[r2SCAN] CdMn₃₁N₃₂ [I4/mmm]: modulus of elasticity in shear = 125 GPa, E = 313 GPa
[r2SCAN] PtZnGe [F4̄3m]: modulus of elasticity in shear = 16 GPa, E = 47 GPa
[r2SCAN] Cu7Ga [Fm-3m]: modulus of elasticity in shear = 52 GPa, E = 141 GPa
[r²SCAN+rVV10] ZnInGaO₄ [R3m]: modulus of elasticity in shear = 63 GPa, E = 169 GPa
[r2SCAN] Ti₂AlB₂ [P6̄m2]: modulus of elasticity in shear = 148 GPa, E = 341 GPa
[r2SCAN] Fe₂Ir₃ [R3̄m]: modulus of elasticity in shear = 142 GPa, E = 362 GPa
[r2SCAN] MgGaAlO4 [P4122]: modulus of elasticity in shear = 117 GPa, E = 294 GPa
[r2SCAN] ScOsP [Ima2]: modulus of elasticity in shear = 114 GPa, E = 289 GPa
[r2SCAN] CsV₃O₈ [P2₁/m]: modulus of elasticity in shear = 17 GPa, E = 43 GPa
[r2SCAN] LaNi₆Si₄ [P6̄m2]: modulus of elasticity in shear = 75 GPa, E = 197 GPa
[r²SCAN+rVV10] Si₃Te₂S [P3̄m1]: modulus of elasticity in shear = 44 GPa, E = 107 GPa
[r2SCAN] CaTaRh2 [P4/mmm]: modulus of elasticity in shear = 51 GPa, E = 134 GPa
[r2SCAN] TiTa₂W₂Cu₂ [I4/mmm]: modulus of elasticity in shear = 63 GPa, E = 171 GPa
[r²SCAN+U] Li3Ni4SbO8 [P-1]: modulus of elasticity in shear = 90 GPa, E = 224 GPa
[r2SCAN] SrAl₂Ge₂ [P3̄m1]: modulus of elasticity in shear = 44 GPa, E = 107 GPa
[r2SCAN] Na₂ZrTe₃ [C2/m]: modulus of elasticity in shear = 18 GPa, E = 45 GPa
[r²SCAN+rVV10] (NF₄)(BF₄) [Pbcm]: modulus of elasticity in shear = 9 GPa, E = 23 GPa
[r2SCAN] TcAg8Ge7Si8P24 [Cm]: modulus of elasticity in shear = 43 GPa, E = 111 GPa
[r2SCAN] Co₂NbSi [Fm3̄m]: modulus of elasticity in shear = 88 GPa, E = 233 GPa
[r²SCAN+rVV10] Sr₃Zn [P4/mmm]: modulus of elasticity in shear = 12 GPa, E = 29 GPa
[PBEsol] GaSiSe [R3̄m]: modulus of elasticity in shear = 19 GPa, E = 47 GPa
[r²SCAN+rVV10] monoclinic NiP₂: modulus of elasticity in shear = 77 GPa, E = 192 GPa
[r²SCAN+D4] Si₂Te [P1̄]: modulus of elasticity in shear = 22 GPa, E = 53 GPa
[r²SCAN+U] Ca8La8NiCo7Nb8O48 [P1]: modulus of elasticity in shear = 68 GPa, E = 179 GPa
[r2SCAN] Pd₅Cu₂Sb [I4/mmm]: modulus of elasticity in shear = 48 GPa, E = 131 GPa
[r2SCAN] Ca3Ni4Ge4N3 [I4/mmm]: modulus of elasticity in shear = 56 GPa, E = 145 GPa
[r2SCAN] CsCl-type ScAg: modulus of elasticity in shear = 34 GPa, E = 90 GPa
[r2SCAN] Pt₂Sn [I4/mmm]: modulus of elasticity in shear = 42 GPa, E = 116 GPa
[r²SCAN+rVV10] rock-salt SmBi: modulus of elasticity in shear = 36 GPa, E = 89 GPa
[r2SCAN] Mg₁₅MoSi₁₆O₄₈ [Cm]: modulus of elasticity in shear = 111 GPa, E = 284 GPa
[r²SCAN+rVV10] Ag₂MgSnSeS₃ [Cm]: modulus of elasticity in shear = 13 GPa, E = 37 GPa
[r2SCAN] Tm₄Rh₇Ge₆ [Im3̄m]: modulus of elasticity in shear = 90 GPa, E = 225 GPa